First-principles data

Bi24AuSb7S48 [P1] was studied in r²SCAN+rVV10, where its formation energy equals -0.4 eV/atom. Within r2SCAN, ordered Hf0.5Zr0.5O2 [P21/c, #14] is found to have a formation energy of -3.8 eV/atom.